Simulation summary

[PBEsol ΔSCF on r2SCAN+rVV10 geometries] bare monoclinic HfO2(-111), F atom (in F5Mo; bonded to Mo, and to Hf of the surface; one of 2 alike) of the adsorbed product of the step MoF6 → MoF5* + F*, coverage 0.76 per nm² (remark: its lab check passed, but had no case like this; the product may have lower forms): core-level F 1s binding energy (from the vacuum level of the adsorbate-free surface, calibrated to one measured line) = 690.20 eV
[r2SCAN ΔSCF on r2SCAN+rVV10 geometries] amorphous SiO2 surface at a coverage of 4.1 Si-CH3 groups per nm², F atom (bonded to Hf; F-Hf 1.94 Å; one of 2 alike) of intact adsorbed HfF4, coverage = 0.69/nm2 (remark: its lab check passed, but had no case like this; one small patch, and a learned potential made the glass): core-level F 1s binding energy (from the vacuum level of the adsorbate-free surface, calibrated to one measured line) = 689.29 eV
[PBEsol ΔSCF on r2SCAN+rVV10 geometries] hydroxylated α-Al2O3(0001) slab carrying 15.3 bridging OH groups per square nanometer of surface, F atom (bonded to W; accepting an H bond from O; one of 4 alike) of intact adsorbed WOF4, coverage = 0.73/nm2 (remark: its lab check passed, but had no case like this; less sure, as electrons probably drifted into a level that the hole pulls down): core-level F 1s binding energy (from the vacuum level of the adsorbate-free surface, calibrated to one measured line) = 690.83 eV
[r2SCAN ΔSCF on r2SCAN+rVV10 geometries] chlorine-passivated Si(100)-2×1 surface with a single Cl on every dimer atom, F atom (bonded to Si of the surface; 1.4 Å below the adsorbate-free surface's top heavy atom) of reacted XeF2 (split into Xe (with no bond to the surface) and 2 × F (on Si)), coverage = 0.85/nm2 (remark: its lab check passed, but had no case like this; other products may be lower): core-level F 1s binding energy (from the vacuum level of the adsorbate-free surface, calibrated to one measured line) = 691.60 eV